Computed values

Ta$_2$CoAl$_3$ (R$\bar{3}$m)
functional: DFT (r2SCAN)
formation energy: -0.43 eV per atom